Calculated properties

formula & symmetry & theory & transverse speed of sound in a polycrystal [km/s] & elastic Debye temperature [K] \\
\hline
CaMgH2N2 & #58 & SOGGA & 4.627 & 728.0 \\